First-principles data

When Ti6N6TeS2 (P-31m, trigonal) is calculated with PET-MAD-S 1.6 (machine-learned potential), the elastic stiffness constant C44 is 94.83 GPa, the Hill-averaged Poisson ratio is 0.299, the polycrystalline longitudinal sound velocity is 7.482 km/s, the transverse acoustic velocity vT in polycrystalline form is 4.003 km/s and the elastic-constant Debye temperature TD is 567.7 K.

We ran r2SCAN meta-GGA on ZnScAlSe2Te2 (C2, monoclinic) and found that its atomic volume is 29.7 A^3/atom.